SiBPN4 in R3; r2SCAN; nearest neighbours (B–N): 1.45 Å; nearest neighbours (P–N): 1.53 Å; nearest neighbours (Si–N): 1.63 Å